rutile SnO<sub>2</sub>, magnesium-for-tin substitution (MgSn), charge 0, spin 1, about C2v symmetry, nucleus: Sn with 6 O at 1.99 to 2.18 Å, 2.18 Å from the atom with the most spin, mean of 2 alike; r²SCAN on HSE06 geometries (remark: the isotropic part lacks core polarization); isotropic component of the tin-119 hyperfine tensor: 61.7 MHz; anisotropic part (A∥ − a)/2 of the ¹¹⁹Sn hyperfine interaction: 2.96 MHz